- PbZrO4 (space group P2/c), neutral O vacancy: r²SCAN net moment change per monovacancy (ΔM_vac) 0.00 μB
- GeSbTe3 (space group R-3m, no. 166), non-spin-polarized: r2SCAN+rVV10 mean atomic volume 30.1 Å3/atom
- Zr4BC (space group Imma, no. 74): r²SCAN magnetic moment 0.00 Bohr magnetons per atom
- Pb2Zr11N10 (space group C2/m, no. 12): r²SCAN ΔH_f -1.70 eV per atom
- CsRbSiTe3 (space group C2/m): r2SCAN+rVV10 ΔH_f -0.82 eV per atom
- CuGe12Si16P3 (space group P1, no. 1): r2SCAN+rVV10 shear modulus 62 GPa, modulus of elasticity in tension 150 GPa
- FeNi24Ga7 (space group Pm-3m, no. 221), (100)-oriented surface: r²SCAN γ_surf 2.20 J m-2
- Y2HfS5 (space group C2/m, no. 12): r²SCAN shear modulus 25 GPa, modulus of elasticity in tension 62 GPa